Computed values

Q: What does r2SCAN shifted to the HSE06 gap give for Cs7Ca4N45 [P-1]?
A: The n(0) is 1.78, the high-frequency dielectric constant is 3.17, the index of refraction at 589 nm is 1.82, the Δn (long-wavelength limit) is 0.415, the birefringence Δn at 589 nm is 0.455 and the Abbe number is 26.

Q: What does r2SCAN shifted to the HSE06 gap give for VInCuO5 [P21/c]?
A: The n(0) is 2.04, the high-frequency dielectric constant is 4.16, the index of refraction at 589 nm is 2.09, the Δn (long-wavelength limit) is 0.040, the birefringence Δn at 589 nm is 0.041 and the Abbe number is 26.

Task: estimate the r2SCAN+rVV10 shifted to the HSE06 gap result for CaFr2Br2Cl2 [I4/mmm].
Answer: n(0) 1.69, high-frequency dielectric constant 2.87, index of refraction at 589 nm 1.72, Δn (long-wavelength limit) 0.011, birefringence Δn at 589 nm 0.012 and Abbe number 41

Task: estimate the r2SCAN shifted to the HSE06 gap result for Hg3AsO4Br [P213].
Answer: n(0) 2.35, high-frequency dielectric constant 5.52, index of refraction at 589 nm 2.53, Abbe number 8.1, optical absorption edge at 1 μm⁻¹ (direct transitions only) 3.09 eV and calculated onset–gap separation (E_onset − E_gap) 0.08 eV